Computed values

* Sc3Pd2In3 (P-62m): DFT-PBEsol density of states within about 0.4 eV of the Fermi level 0.586 states/eV per atom